DFT results

| crystal | space group | system | functional | remark | electron work function [eV] | experiment |
|---|---|---|---|---|---|---|
| LaTe3 | - | bromine dopant on a tellurium site (4-fold site) in a sheet, 1 in 24 | DFT (LDA) | - | 5.71 | - |
| corundum O3V2 | - | (0001) facet, 9.5 Å film | optB88-vdW | - | 3.07 | O3V2 (R-3c): work function = 4.9 eV (photoemission spectroscopy) |
| β-Co | - | (1 1 0) facet, 12.2 Å film | DFT-PBEsol | doubtful | 4.67 | Co (fcc, Fm-3m): work function = 5 eV |
| C11b Si2W | - | (1 0 1) facet, 11.9 Å film | DFT-PBEsol | - | 5.08 | Si2W (I4/mmm): work function = 4.62 eV |
| orthorhombic GeNi | - | (1 0 0) facet, 5.3 Å film | DFT (LDA) | - | 4.64 | - |
| Bi2S3 | - | phosphorus dopant on a sulfur site (3-fold site) in a sheet, 8.33% P | PBE+D3(BJ) | doubtful | 6.20 | - |
| marcasite-type RuSb2 | - | (1 0 0) facet, 9.0 Å film | DFT-HSE06 | - | 4.80 | - |
| SbScSe2Te | R3m | nanosheet, 2 layers | PBE+D3(BJ) | doubtful | 6.07 | - |
| BiSbSe2Te | - | neutral Sb vacancy in a sheet, 20-atom cell | DFT-r2SCAN | doubtful | 5.70 | - |
| ordered Sn0.5Ge0.5 | Pmma | (0 0 1) facet, 12.5 Å film, hydrogen-capped | rVV10 | - | 4.82 | - |
| Mo2W | - | (010)-oriented slab, about 9 Å thick ({110} on the underlying cubic axes) | vdW-DF | - | 4.38 | - |
| LaYSi | I4/mmm | (100) surface, 4.4 Å film | DFT-PBEsol | - | 2.74 | - |
| theta-Al2Cu | I4/mcm | (100) surface, 12.1 Å film | DFT-PBEsol | - | 4.44 | - |
| MoPt2 | - | (001)-oriented slab, about 12 Å thick, with Ag for the outermost Pt | DFT-PBEsol | - | 4.73 | - |
| rock-salt AlN | - | (1 1 0) facet, 4.3 Å film | SCAN | - | 4.47 | AlN (P63mc): work function = 4.7 eV |
| Au | Fm-3m | (110) surface, 22.9 Å film | DFT-r2SCAN | - | 5.00 | work function = 5.2 eV (fcc, single crystal, (110) face) |